The (100) surface plane of tetragonal rhodium cobalt phosphide RhCoP (P4/nmm) (3.5 Å thick layer) was studied in r2SCAN+SOC, where its magnetization M equals 0.4 μB per atom.
Within PET-OMat-S+D3(BJ) (machine-learned potential), Cuᵢ× in orthorhombic germanium dioxide (GeO₂) (Ima2) (supercell of 36 atoms, under germanium-rich conditions) is found to have a defect formation energy of 1.6 eV.
Within r2SCAN+rVV10, HfSnS2Te2 (P2/m) (remark: doubtful: it includes the strain energy of another functional's geometry) is found to have a formation energy from the elements of -0.8 eV atom⁻¹.
Within GGA-PBEsol, orthorhombic intermetallic La₂IrAu₃Ga₄ (C222) is found to have a density of electronic states g(E) within roughly 0.4 eV on either side of the Fermi level of 0.571 states/eV per atom.
Within r²SCAN, the (110) surface plane of tetragonal intermetallic V₅Cr₄ (I4/mmm) (6.1 Å thick layer) is found to have a γ_surf of 3.1 J/m².
Within r²SCAN, the (001) surface of Ti5VIr6 (Immm) (12.1 Å film) is found to have a density of electronic states g(E) within roughly 0.2 eV on either side of the Fermi level of 0.747 states/eV per atom, a spin polarization near EF of 1.74 % and a largest local spin magnetic moment μ_spin of 1.605 μ_B.
Within HSE, Te substituting for Se (site 1 of 2) in Cu3PSSe3 (Cm) (1 in 12) is found to have a substitution energy of 0.5 eV.
Within HSEsol, v_Se× (site 3 of 5) in a sheet of ordered Hf₀.₆Zr₀.₄Se₂ (30 atoms per supercell) (remark: doubtful: differences from other cells or methods may come from unequal k-meshes, smearings or other settings) is found to have a calculated largest energy gap near the Fermi level of 1.245 eV.